ordered Y2Sn0.5Si0.5S (No. 119) by PBEsol -> compression modulus 77 GPa
Be3ZnTe4 (No. 215) by optPBE-vdW -> compression modulus 52 GPa
Hf2ZnC (No. 194) by PET-MAD-S 1.6 (machine-learned potential) -> compression modulus 121 GPa
ordered KRhSe0.5S1.5 (No. 8) by PET-OMat-S (machine-learned potential) -> compression modulus 59 GPa
PdAu3Cu2In3 (No. 189) by PBEsol -> compression modulus 125 GPa
Na2PdZnO4 (No. 10) by PBEsol -> compression modulus 112 GPa
Cu8In (No. 139) by r²SCAN -> compression modulus 144 GPa
Cs4RhO4 (No. 12) by SevenNet-l3i5 (machine-learned potential) -> compression modulus 25 GPa